First-principles data

gaseous Ag(dmamp), dmamp: 1-dimethylamino-2-methyl-2-propoxo by PBE0-D3(BJ) => distance from the central Ag to the ligand O atom 2.101 Å, distance from the central Ag to the ligand N atom 2.443 Å, intrinsic atomic orbital charge on the central Ag 0.62 e, Bader charge of the central Ag atom 0.56 e
the gas-phase dissociation AuBr2 → AuBr + Br by B2GP-PLYP-D3(BJ)//ωB97X-D3(BJ) (remark: not checked against measurements) => bond cleavage energy at 0 K 2.19 eV
amorphous Si3N4 with 4.3 NH2 and 4.3 NH per nm², reaction [C6H5S]* + MoO2Cl2 → Cl* + [C6H5S]MoO2Cl at a full inhibitor layer of benzenethiol (bound by PhSH + NH2* → C6H5S* + NH3; 3.4 per nm²), 1.16 nm² cell by HSE06-D3(BJ)//r2SCAN+rVV10 (remark: not checked against measurements; its edge-sharing tetrahedra may be unusually reactive; one patch of a glass that a learned potential made; the slab has a lower form) => transition-state energy relative to the separated reactants 0.88 eV, barrier height measured from the adsorbed state 1.69 eV, adsorbed-product state energy with respect to the isolated reactants -0.65 eV, energy of the separated products relative to the separated reactants 0.30 eV
aqueous etch step in which H2O, aided by the H₂PO₄⁻ ion, breaks the Si-O bond of the SiO₂ model cluster SiF₃-OSi(OH)₃, 3 additional explicit water molecules, 1 M etchant, associative mechanism, second alternative to the lowest pathway found by r2SCAN-D4/SMD//B3LYP-D4 (remark: this method missed its lab check; the vibrations don't confirm a saddle) => ΔG‡(25 °C, largest rise from reactants or any earlier minimum) 56.2 kJ/mol
amorphous gallium zinc oxide with an atomic Ga:Zn ratio of 1:5, O atom (bonded to 4 Zn; 3.96 Å from the defect) at interstitial H (charge +1; as a hydroxyl; nearest metals Zn at 2.4 Å, Zn at 2.6 Å, Zn at 2.6 Å, Zn at 2.6 Å and Zn at 2.7 Å) by HSE06 on r2SCAN geometries (remark: such values missed their lab check; a learned potential made the glass) => ¹⁷O NMR quadrupolar coupling parameter C_Q 1.63 MHz
clean (001) surface of monoclinic WO₃, ordered monolayer of the amine C4H11N (R-NH2 → RNH2*, R = butyl) by BEEF-vdW on rev-vdW-DF2 geometries (remark: this kind of calculation missed its lab check) => molecular surface concentration (1.84 or 3.69, whichever has the lower energy per molecule) 3.69 molecules/nm²
gas-phase dissociative electron attachment e⁻ + Mo(NtBu)2(OH) → Mo(NtBu)2 + OH⁻ by r2SCAN-D4//ωB97X-D3(BJ) (remark: not checked against measurements; a ground state's spin is unsure) => thermodynamic threshold energy at 0 K 3.17 eV
gaseous Ta(OMe)2, name: dimethoxotantalum by binary-encounter-Bethe (BEB) theory on Hartree-Fock orbitals with an ωB97M-V threshold (remark: not checked against measurements; Hartree-Fock's electronic state may differ from DFT's; a ground state's spin is unsure) => ⟨σ_ion v⟩ for Maxwellian electrons at kT_e = 2 eV 1.2e-15 m³/s, ⟨σ_ion v⟩ for Maxwellian electrons at kT_e = 3 eV 6.1e-15 m³/s, ⟨σ_ion v⟩ for Maxwellian electrons at kT_e = 5 eV 2.7e-14 m³/s, ⟨σ_ion v⟩ for Maxwellian electrons at kT_e = 10 eV 1.1e-13 m³/s
gaseous EtCHO, name: propanal by binary-encounter-Bethe (BEB) theory on Hartree-Fock orbitals with an ωB97M-V threshold (remark: not checked against measurements) => total electron ionization cross section at 70 eV 8.54 Å², total electron ionization cross section at 100 eV 8.54 Å², total electron ionization cross section at 200 eV 7.01 Å², total electron ionization cross section at 500 eV 4.21 Å², total electron ionization cross section at 1000 eV 2.58 Å²
amorphous In-Ga-Zn-O (In:Ga:Zn = 4:1:1), O atom (bonded to 4 In; 3.27 Å from the defect) at an O vacancy holding two H (charge +2; as one H on metal and a hydroxyl; the missing O was bonded to 3 In and 1 Zn; nearest metals Zn at 1.9 Å, In at 2.1 Å, In at 2.2 Å, In at 2.4 Å and In at 3.6 Å) by LAK on r2SCAN geometries (remark: such values missed their lab check; a learned potential made the glass) => ¹⁷O NMR quadrupolar coupling parameter C_Q -2.86 MHz
α-cristobalite SiO2(101) with 4.9 single silanols per nm², Mg atom (in HMgO; bonded to O, and to 3 O of the surface) of the adsorbed product of the step O-Mg(C5H5)* + H2O → O-Mg(OH)* + CpH (earlier: MgCp2 binds at O-H and loses Cp as CpH), coverage 0.61 per nm² by r2SCAN+rVV10 (remark: the product may have lower forms) => bond length d(Mg-O) 1.84 Å, shortest Mg–O_surf bond distance 1.85 Å, distance from Mg to the farthest surface O atom bonded to it 2.30 Å, vertical distance above the highest heavy atom of the adsorbate-free surface 0.4 Å
bare Ru(0001) surface, band of the antisymmetric deformation of CH3 bonded to Ru and Si (the lower in wavenumber of 2 such; 2 modes per cell) at the reacting site before the step Cl* + SiMe3* → SiMe3Cl (earlier: SiMe3Cl dissociates at its bond to Cl), in-plane cell area of 1.0 nm² by r2SCAN+rVV10 (remark: such values missed their lab check in r2SCAN+rVV10) => intensity-weighted harmonic frequency ΣI_iω_i/ΣI_i 1328 1/cm, harmonic band position after H → D exchange 954 1/cm
Si dangling bond (three O back bonds) near the SiO₂/Si(001) interface (model 2), 2.6 Å into the amorphous SiO2 from interface 1, total charge 0, reaction: Si• + H2 → Si-H + H by r2SCAN+rVV10 + transition-state theory with a kT/h prefactor (remark: one path at one site in one model; the products have a lower arrangement; the same calculation in HSE06 missed its lab check) => base-10 logarithm of the reverse rate constant (s⁻¹) including zero-point energy at 125 °C 10.7, base-10 logarithm of the reverse rate constant (s⁻¹) including zero-point energy at 400 °C 11.8
the gas-phase dissociative ionization e⁻ + TeH(SMe) → TeH + SMe⁺ + 2 e⁻ by ωB97M-V//ωB97X-D3(BJ) (remark: not checked against measurements) => thermodynamic threshold energy at 0 K 11.20 eV
3-layer stack of α-In2Se3 (fourfold side down) in AbBcA BaAcB AbBcA stacking, stacking order: bottom → top, anions: uppercase by r2SCAN+rVV10 (remark: not checked against measurements) => magnitude of the electrostatic potential step across a lone α-In2Se3 layer on this lattice 1.364 V
low-density amorphous structure of InGaZnO₄ at 5.24 grams per cubic centimetre, In atom (neighbours O at 2.13, 2.15, 2.17, 2.18, 2.22 and 2.45 Å; nearest metal In at 3.22 Å; 4.48 Å from the defect) at an O vacancy (charge +1; the missing O was bonded to 2 In and 1 Zn; nearest metals In at 2.0 Å, In at 2.0 Å, Zn at 2.2 Å, Zn at 3.1 Å and Ga at 3.1 Å) by LAK on r2SCAN geometries (remark: a learned potential made the glass; this form is never the stable one in HSE06) => s-projected atomic spin population (PAW sphere) 0.003 electrons, spin-up minus spin-down p occupancy of the atom's PAW sphere 0.001 electrons, l = 2 spin population in the atom's PAW augmentation sphere 0.001 electrons